First-principles data

Within r2SCAN-D4//ωB97X-D3(BJ), the gas-phase dissociation Al(SiH3)2 → Al(SiH3) + SiH3 (remark: not checked against measurements) is found to have a bond dissociation energy at 0 K of 1.87 eV.
Within PBE0-D3(BJ)//ωB97X-D3(BJ), the gas-phase dissociation BCl2(StBu) → BCl2 + StBu (remark: not checked against measurements) is found to have a bond dissociation energy at 0 K of 4.33 eV.
cleavage of the CHCHO–H bond in gas-phase CH2CHO (parent molecule: vinoxy radical) was studied in r2SCAN-D4//ωB97X-D3(BJ) (remark: not checked against measurements; a species has a lower, rearranged form), where its bond dissociation energy at 0 K equals 4.54 eV.
Within B2GP-PLYP-D3(BJ)//ωB97X-D3(BJ), the gas-phase dissociation Hnacnac → CH3NC(CH3)CHC(CH3)NH + CH3 (parent molecule: N,N'-dimethyl-2,4-pentanediimine (enamine)) (remark: not checked against measurements; spin-contaminated) is found to have a bond dissociation energy at 0 K of 3.19 eV.
Within CCSD(T)//ωB97X-D3(BJ), the gas-phase dissociation WO2(OMe) → WO(OMe) + O (remark: not checked against measurements) is found to have a bond dissociation energy at 0 K of 7.23 eV.
the gas-phase dissociation BeCl2 → BeCl + Cl was studied in r2SCAN-D4//ωB97X-D3(BJ) (remark: not checked against measurements), where its bond dissociation energy at 0 K equals 5.44 eV.
the gas-phase dissociation 1,4-C6H4F2 → C6H3F2 (SMILES Fc1[c]cc(F)cc1) + H (parent molecule: 1,4-difluorobenzene) was studied in r2SCAN-D4//ωB97X-D3(BJ) (remark: not checked against measurements), where its bond dissociation energy at 0 K equals 4.69 eV.
cleavage of the SiH–I bond in gas-phase SiHI was studied in B2GP-PLYP-D3(BJ)//ωB97X-D3(BJ) (remark: not checked against measurements), where its bond dissociation energy at 0 K equals 2.98 eV.
Within CCSD(T)//ωB97X-D3(BJ), the gas-phase dissociation TeMe(CF3) → TeMe + CF3 (remark: not checked against measurements) is found to have a bond dissociation energy at 0 K of 2.24 eV.
Within CCSD(T)//ωB97X-D3(BJ), the gas-phase dissociation AlH3(thf) → AlH3 + THF (thf: tetrahydrofuran) (remark: not checked against measurements) is found to have a bond dissociation energy at 0 K of 1.09 eV.
Within PBE0-D3(BJ)//ωB97X-D3(BJ), cleavage of the NbO–O bond in gas-phase NbO2 (remark: not checked against measurements) is found to have a bond dissociation energy at 0 K of 6.27 eV.
the gas-phase dissociation GeClBr3 → GeBr3 + Cl was studied in CCSD(T)//ωB97X-D3(BJ) (remark: not checked against measurements), where its bond dissociation energy at 0 K equals 3.69 eV.
Within r2SCAN-D4//ωB97X-D3(BJ), the gas-phase dissociation HNO3 → NO2 + OH (parent molecule: nitric acid) (remark: not checked against measurements) is found to have a bond dissociation energy at 0 K of 2.02 eV.
Within B2GP-PLYP-D3(BJ)//ωB97X-D3(BJ), cleavage of the LaH2–OH bond in gas-phase LaH2(OH) (remark: not checked against measurements) is found to have a bond dissociation energy at 0 K of 5.41 eV.
the gas-phase dissociation ZnEt2(py) → ZnEt(py) + C2H5 (py: pyridine) was studied in B2GP-PLYP-D3(BJ)//ωB97X-D3(BJ) (remark: not checked against measurements), where its bond dissociation energy at 0 K equals 2.77 eV.
cleavage of the AuCl2–Cl bond in gas-phase AuCl3 was studied in PBE0-D3(BJ)//ωB97X-D3(BJ) (remark: not checked against measurements), where its bond dissociation energy at 0 K equals 1.26 eV.